Calculations on Na2Ga2GeS6 in Fdd2, No. 43 with r²SCAN yield a per-atom electron population of the occupied Ga(4s) states of 1.0, a band center ε_4s − E_VBM of occupied Ga states of -7.06 eV, a per-atom electron population of the occupied Ga(4p) states of 1.7, a per-atom electron population of the occupied Ge(4s) states of 1.2, a band center ε_4s − E_VBM of occupied Ge states of -9.64 eV and a per-atom electron population of the occupied Ge(4p) states of 2.1. With r²SCAN, we obtain for intermetallic LaCoSn2 in Pnma, No. 62 a per-atom electron population of the occupied La(5d) states of 2.2, an occupied La 5d band centre relative to E_F of -2.23 eV, a per-atom electron population of the occupied La(4f) states of 0.2, an occupied La 4f band centre relative to E_F of -1.34 eV, a per-atom electron population of the occupied Co(3d) states of 7.9 and an occupied Co 3d band centre relative to E_F of -1.93 eV. Calculations on KTlRhF6 in P312 with r²SCAN yield a per-atom electron population of the occupied Rh(4d) states of 6.8, a band center ε_4d − E_VBM of occupied Rh states of -2.74 eV, a per-atom electron population of the occupied F(2p) states of 5.6 and a band center ε_2p − E_VBM of occupied F states of -4.06 eV. With r²SCAN, we obtain for MgMoB4 in P6/mmm a per-atom electron population of the occupied Mo(4d) states of 5.0, an occupied Mo 4d band centre relative to E_F of -4.10 eV, a per-atom electron population of the occupied B(2p) states of 2.7 and an occupied B 2p band centre relative to E_F of -5.37 eV. With r²SCAN, we obtain for intermetallic Cu3Zn5 in Cmmm, No. 65 a per-atom electron population of the occupied Cu(3d) states of 9.8, an occupied Cu 3d band centre relative to E_F of -3.51 eV, a per-atom electron population of the occupied Zn(3d) states of 10 and an occupied Zn 3d band centre relative to E_F of -7.94 eV. With r²SCAN, we obtain for the titanium chromium zinc carbide Ti2Cr4Zn3C3 in C2/c, No. 15 a per-atom electron population of the occupied Ti(3d) states of 2.8, an occupied Ti 3d band centre relative to E_F of -2.36 eV, a per-atom electron population of the occupied Cr(3d) states of 5.2, an occupied Cr 3d band centre relative to E_F of -2.34 eV, a per-atom electron population of the occupied Zn(3d) states of 9.9 and an occupied Zn 3d band centre relative to E_F of -7.12 eV. With r²SCAN, we obtain for intermetallic La4MgIn3 in I4/mmm, No. 139 a per-atom electron population of the occupied La(5d) states of 2.3, an occupied La 5d band centre relative to E_F of -1.49 eV, a per-atom electron population of the occupied La(4f) states of 0.1, an occupied La 4f band centre relative to E_F of -0.83 eV, a per-atom electron population of the occupied In(5s) states of 1.2 and an occupied In 5s band centre relative to E_F of -5.28 eV. With r2SCAN+rVV10, we obtain for Pd(BF4)F in C2/c, No. 15 a per-atom electron population of the occupied Pd(4d) states of 8.4, a band center ε_4d − E_VBM of occupied Pd states of -1.30 eV, a per-atom electron population of the occupied B(2p) states of 0.8, a band center ε_2p − E_VBM of occupied B states of -7.13 eV, a per-atom electron population of the occupied F(2p) states of 5.5 and a band center ε_2p − E_VBM of occupied F states of -4.97 eV.